Calculated properties

TiZr2N (P63/mmc), (11-20) surface plane, 7.9 Å thick layer
functional: PET-OMat-S (machine-learned potential)
surface energy: 1.7 J/m2

La2MgSiO6 (I4/m)
functional: r2SCAN
lattice constant a: 5.370 Å
lattice constant c: 7.645 Å
density: 6.419 g/cm³
mean distance to the nearest neighbour: 1.967 Å
mean distance from La to its 12 nearest neighbours: 2.697 Å